With HSE06, we obtain for a neutral Ga vacancy defect (site 1 of 2) in Ga3N6Sc2Y (C2/m) (36-site supercell) a calculated largest gap near EF of 1.855 eV, a calculated electronic gap between occupied and empty levels of 0.000 eV and a maximum atom-resolved spin moment of 0.409 μB.
With TM, we obtain for a (010) slab of FePRe (Pnma) (film 3.7 angstroms in thickness) a magnetization M of 0.84 μ_B/atom.
Calculations on As substituting for P (site 2 of 4) in In5AlP4Sb2 (P1) (1 in 8) with r²SCAN yield a ΔE_sub of -0.04 eV.
With r2SCAN+SOC, we obtain for Pt replacing Ag in AgBa5 (P4/mmm) (1 out of 4) (remark: doubtful: it includes the strain energy of another functional's geometry) a ΔE_sub of -1.02 eV.
With MS1, we obtain for Mg2Se3TeZn2 (Cm) an average electron effective mass of 0.18 m0.
With r²SCAN, we obtain for Se2TeZn3 (F222) a stiffness matrix element C44 of 38.70 GPa, a Poisson's ratio νH in the Hill approximation of 0.294, a longitudinal sound velocity vl (polycrystalline) of 4.236 km/s, an isotropic aggregate VS of 2.290 km/s and a Debye characteristic temperature from elastic data of 262.4 K.
With PBEsol, we obtain for a neutral Ge antisite on the Te site (site 1 of 5) in Ge8S3Te5 (Pm) (32-atom host supercell, chemical potentials taken from the elemental phases) an E_form of 1.24 eV.
With HISS+SOC, we obtain for a thin (010)-oriented layer of Al4AuBa2Pt (thickness t ≈ 8 Å (ordered-cell indices)) a calculated bandgap energy of 0.00 eV.
Calculations on a (100) slab of CuHfPd2 (I4/mmm) (film 9.8 angstroms in thickness) with HISS+SOC yield a calculated bandgap energy of 0.00 eV.
With r²SCAN, we obtain for the (001) surface of Ca3InGa (Cmcm) (7.9 Å film) (remark: doubtful) an electronic density of states near the Fermi level (within about 0.2 eV) of 0.748 states/eV per atom.
Calculations on a (100) slab of PtRh2 (I4/mmm) (film 8.1 angstroms in thickness) with HSE06 (remark: doubtful: it includes the strain energy of another functional's geometry) yield a surface energy γ of 2.40 J/m².
With PBEsol, we obtain for Ca3Ge2In3Ir (P31m) an electronic density of states near the Fermi level (within about 0.4 eV) of 0.514 states/eV per atom.
With N12, we obtain for a neutral H interstitial in Heusler ZrAu2In (Fm-3m) (32-atom cell, from the pure elements) (remark: doubtful: it includes the strain energy of another functional's geometry) an E_form of 1.17 eV.
Calculations on a (100) slab of Al2AuBaGe (I4mm) (film 6.6 angstroms in thickness) with r2SCAN+SOC yield an electron work function of 3.49 eV.
With LDA, we obtain for a 2D sheet of SSeSn2 (Pmc21) (4L) (remark: doubtful) an electron affinity of 4.11 eV.
With PBEsol, we obtain for a neutral Ge vacancy defect in GeHfNi (F-43m) (24-atom host supercell, chemical potentials taken from the elemental phases) an E_form of 4.68 eV.
Calculations on a neutral P vacancy (site 3 of 7) in In4Ga4P7As (P1) (32-atom cell, from the pure elements) with PBEsol yield an E_form of 2.08 eV.
Calculations on a neutral Zr antisite on the Sc site (site 3 of 4) in Al2Sc9Zr (P4/mmm) (24-atom host supercell, chemical potentials taken from the elemental phases) with LDA (remark: doubtful: it includes the strain energy of another functional's geometry) yield an E_form of 0.06 eV.
Calculations on the (100) surface of KPdH (Cmcm) (8.2 Å film) with r²SCAN yield an electron affinity of 2.45 eV.
Calculations on a neutral Pd vacancy (site 3 of 4) in BaPd8P2 (C2/m) (33-atom cell, from the pure elements) with HSE06 (remark: doubtful: it includes the strain energy of another functional's geometry) yield an E_form of 1.49 eV.
With r2SCAN50, we obtain for F replacing O (site 3 of 3) in alpha-BaO8P2Zr (C2/m) (1 out of 24) a calculated largest gap near EF of 5.126 eV, a calculated electronic gap between occupied and empty levels of 4.784 eV, a net spin magnetisation per cell of 1 μB and a maximum atom-resolved spin moment of 0.480 μB.
With HSE12, we obtain for a (001) slab of GeO4Sn (C2/m) (film 14.8 angstroms in thickness) a calculated bandgap energy of 4.63 eV.
With PET-OMAD-S (machine-learned potential), we obtain for Ag2RuV (P4/nmm) a V/N of 15.1 Å^3/atom.
Calculations on a neutral As vacancy defect in Al5As2P3 (C2) (30-site supercell) with HSE06 yield a calculated largest gap near EF of 1.022 eV, a calculated electronic gap between occupied and empty levels of 0.591 eV, a net spin magnetisation per cell of 1 μB and a maximum atom-resolved spin moment of 0.071 μB.
With GW (G₀W₀@r2SCAN), we obtain for AsLiSr (Pnma) a calculated bandgap energy of 1.88 eV.
With LDA, we obtain for AsAuBi2 (R3m) (remark: doubtful: it includes the strain energy of another functional's geometry) a formation energy per atom of 0.06 eV per atom.
Calculations on Au2CuZn4 (R-3m) with OFR2 (remark: doubtful: it includes the strain energy of another functional's geometry) yield a formation energy per atom of -0.15 eV per atom.
Calculations on Ba2Bi2Se5 (P-3m1) with LC-ωPBE yield a calculated largest gap near EF of 5.135 eV and a calculated electronic gap between occupied and empty levels of 5.135 eV.
With HSEsol+SOC, we obtain for the (11-20) surface of Sc2PBi (P63/mmc) (3.8 Å film) (remark: doubtful: this k-mesh is coarse for a metal) an electron affinity of 4.51 eV.
With MS-B86bl, we obtain for a (110) slab of PdPt4Ru (P4/mmm) (film 7.7 angstroms in thickness) (remark: doubtful: it includes the strain energy of another functional's geometry) a surface energy γ of 2.25 J/m².
With r²SCAN, we obtain for a (110) slab of FeMn2Sn (F-43m) (film 6.3 angstroms in thickness) an electron work function of 4.21 eV.
Calculations on the (100) surface of Ti2Ta2Zn (Fmmm) (5.2 Å film) with r2SCAN+SOC yield an electron work function of 3.73 eV.